First-principles data

| Compound | Space group | System | Theory | Remark | Result |
|---|---|---|---|---|---|
| rhombohedral In3Te4 | R-3m | uniaxially strained by +3% along [0001], zero transverse strain | r²SCAN | - | electronic DOS in a window of about ±0.2 eV centered on the Fermi energy 0.190 states/eV per atom |
| tetragonal Rb2TaBr2I4 | I4/mmm | - | GGA-PBEsol | doubtful: a missing or small moment may come from starting with too little spin, or none | electronic DOS in a window of about ±0.2 eV centered on the Fermi energy 0.856 states/eV per atom |
| Li3BiS4 | I4/mmm | - | vdW-DF3-opt1 | - | electronic DOS in a window of about ±0.2 eV centered on the Fermi energy 0.750 states/eV per atom |
| trigonal CdGeTe | P3m1 | - | r2SCAN+rVV10 | - | electronic DOS in a window of about ±0.2 eV centered on the Fermi energy 0.352 states/eV per atom; average v_F 7.382 10⁵ m/s |
| monoclinic Hf2CoSi2 | C2/m | +3% isotropic strain within the (001) plane | GGA-PBEsol | - | electronic DOS in a window of about ±0.2 eV centered on the Fermi energy 0.669 states/eV per atom; strain energy 28.90 meV atom⁻¹; mean in-plane stress (negative in compression) 9.739 GPa |
| AgCrRh2 | P4/mmm | on the lattice of MgCrRh2 | r2SCAN+SOC | - | electronic DOS in a window of about ±0.2 eV centered on the Fermi energy 0.882 states/eV per atom; maximum atom-resolved spin moment 2.607 Bohr magnetons; maximum on-site orbital magnetic moment (absolute value) 0.025 Bohr magnetons |
| IrCu | I41/amd | - | LDA | - | electronic DOS in a window of about ±0.2 eV centered on the Fermi energy 0.909 states/eV per atom; average v_F 3.097 10⁵ m/s |
| In3AlN2As2 | Cm | - | r²SCAN | - | electronic DOS in a window of about ±0.2 eV centered on the Fermi energy 0.039 states/eV per atom |
| ZrPd5Ga | P4/mmm | +1% uniaxial strain along [001] | HSE | - | electronic DOS in a window of about ±0.2 eV centered on the Fermi energy 0.144 states/eV per atom; strain energy 0.790 meV atom⁻¹; uniaxial stress σ (positive in tension) 1.451 GPa |
| monoclinic Hg2Sn2SeTe3 | C2/m | - | r²SCAN | - | electronic DOS in a window of about ±0.2 eV centered on the Fermi energy 0.342 states/eV per atom |
| In2AgAu3Sn3 | P3m1 | on the lattice of In2CuAu3Sn3 | LDA | doubtful | electronic DOS in a window of about ±0.2 eV centered on the Fermi energy 0.294 states/eV per atom |
| FePtO3 | R-3 | - | r²SCAN | not the ground state | electronic DOS in a window of about ±0.2 eV centered on the Fermi energy 0.771 states/eV per atom; maximum atom-resolved spin moment 3.741 Bohr magnetons |
| trigonal Cu2HfP2 | P-3m1 | -1% isotropic strain within the (0001) plane | r²SCAN | - | electronic DOS in a window of about ±0.2 eV centered on the Fermi energy 0.113 states/eV per atom; strain energy 2.790 meV atom⁻¹; mean in-plane stress (negative in compression) -2.913 GPa |
| tetragonal SmFe2C2 | I4/mmm | biaxially strained by +3% in the (100) plane, cell otherwise fixed | v2-sregTM | - | electronic DOS in a window of about ±0.2 eV centered on the Fermi energy 1.151 states/eV per atom; spin polarization P close to the Fermi level 55.32 %; maximum atom-resolved spin moment 5.369 Bohr magnetons |
| Mn5ZnGa4 | P4/mmm | +1.6% biaxial strain in the (001) plane | SOGGA11 | - | electronic DOS in a window of about ±0.2 eV centered on the Fermi energy 0.556 states/eV per atom; spin polarization P close to the Fermi level -28.74 %; maximum atom-resolved spin moment 2.429 Bohr magnetons |
| cubic TiRh7 | Fm-3m | +1% isotropic strain within the (110) plane | GGA-PBEsol | doubtful: the k-mesh, or the interpolation on it, may be too coarse | electronic DOS in a window of about ±0.2 eV centered on the Fermi energy 0.883 states/eV per atom |